Calculated properties

NiPtSi2 [P21, No. 4], (001) biaxial strain, ε = +1% by CHGNet 0.3.0 (machine-learned potential) -> energy relative to the unstrained cell 0.786 meV/atom, mean in-plane stress, positive in tension 0.866 GPa